First-principles data

At the rev-vdW-DF2 level, a sheet of Ge2SeTe (+6% biaxial strain in its plane) shows an E_strain of 44.15 meV/atom and an average in-plane stress σ2D (+ tensile, − compressive) of 4.523 N/m.

At the AM05 level, rutile-type ZrO₂ [P4₂/mnm] (remark: doubtful: it includes the strain energy of another functional's geometry) shows a formation energy per atom of -3.32 eV atom⁻¹. When ZrO2 (monoclinic, P21/c) is measured, the formation enthalpy is -262.3 kcal/mol (298 K).

According to Stillinger-Weber (force field), Cd2HgS3 [I-4m2] (remark: without LO-TO splitting) has a maximum zone-center phonon frequency (no LO-TO splitting) of 376 cm⁻¹.

At the SevenNet-0 (machine-learned potential) level, Cd₃InAlO₆ [R3m] shows a volume of 14.6 Å³/atom.

According to DFT (PBE), ordered Ba₀.₈Ca₀.₂O [I4/mmm] ((100) biaxial strain, ε = +1.6%) has a conduction-band effective mass of 0.53 m₀.

At the rev-vdW-DF2 level, PbZrCO [P3m1] (remark: doubtful: the gap is so narrow that the bands may be inverted) shows a conduction-band effective mass of 0.64 m₀.

At the DFT (PBEsol) level, CsO [Immm] (under uniaxial strain of +1% in the [001] direction) shows a theoretical bandgap of 1.71 eV.

At the DFT-LDA level, CsCeO₂ [P4/mmm] (remark: doubtful) shows a density of states within about 0.2 eV of the Fermi energy of 1.218 states/eV per atom and a spin polarisation near the Fermi level of 54.81 %.

At the DFT (PBEsol) level, AgSeVO₅ [Pbcm] ((100) biaxial strain, ε = -1.5%) (remark: doubtful) shows a conduction-band effective mass of 0.85 m₀.

According to DFT (PBEsol), a two-dimensional crystal of ordered Sn₀.₃₇₅Ge₀.₆₂₅S₀.₅Se₀.₅ (remark: doubtful) has an ionization energy of 4.59 eV.

At the DFT (PBEsol) level, AlBN2 [P3m1] (at 16 GPa) shows a dilatation ΔV/V of -5.561 %.

According to PET-OMAD-S (machine-learned potential), TaV₅CN₅ [P3m1] has a min. optical phonon freq. at Γ (imag. as negative) of 92.22 cm⁻¹.